Calculated properties

Calculations on Rb2Mn3O4 (rubidium manganese oxide) (space group C2/c) with r2SCAN+U shifted to the HSE06 gap yield a calculated absorption onset relative to the band gap of 0.14 eV, a direct optical absorption onset E_onset at 10 μm⁻¹ of 4.59 eV, a 589 nm absorption coefficient due to k-conserving transitions of 0.00 per μm and an ideal solar cell efficiency for a 0.5 μm thick absorber with direct absorption only of 13.1 %.
Calculations on C10H11NO2S (space group P-1) with r2SCAN+rVV10 yield a formation energy from the elements of -0.18 eV/atom.